DFT (PBEsol) run on CaAl2C2 (P-3m1), under biaxial strain of -1.2% in the (0001) plane finished: ΔE vs. the undeformed cell = 4.336 meV per atom, average in-plane stress (tensile positive) = -4.455 GPa
DFT (PBEsol) run on MgCd2Zn2S5 (Imm2), ε_biax = +1% in the (001) plane, all other strains zero finished: ΔE vs. the undeformed cell = 1.885 meV per atom, average in-plane stress (tensile positive) = 1.347 GPa